Calculated properties

bixbyite In2O3 (Ia-3), W on In's site next to interstitial O, charge +1, C1 symmetry by RPBE at r2SCAN's lattice => O-W bond distance at the defect site 1.841 Å